Calculated properties

| Formula | Case | Functional | Remark | Result |
|---|---|---|---|---|
| (-111)-oriented monoclinic HfO2 after surface hydroxylation (2.3 × 10¹⁴ terminal and 2.3 × 10¹⁴ bridging OH groups/cm²) | N atom (in C6H18N3Zr; bonded to 2 C and Zr) of reacted Zr(NMe2)4 (split into C6H18N3Zr (on Hf and O) and C2H7N (with H from the slab, with no bond to the surface)), θ = 0.76 nm⁻² | PBEsol ΔSCF on r²SCAN+rVV10 geometries | not checked against measurements; other products may be lower | N 1s core-level shift relative to N bonded to 2 C and Zr in gas-phase Zr(NMe2)4 -0.21 eV |
| hydroxylated α-cristobalite SiO2(101) (single silanols, 4.9 OH/nm²) | N atom (in C4H12NOSi; bonded to 2 C and Si; accepting an H bond from O) of the adsorbed product of the step O-SiH2(NEt2)* + N2O → O-SiH(NEt2)(OH)* + N2 (earlier: SiH2(NEt2)2 binds at O-H and loses NEt2 as HNEt2), θ = 0.61 nm⁻² | PBEsol ΔSCF on r²SCAN+rVV10 geometries | not checked against measurements; the product may have lower forms | core-level N 1s binding-energy shift (relative to N bonded to 2 C and Si in gaseous SiH2(NEt2)2) 0.46 eV |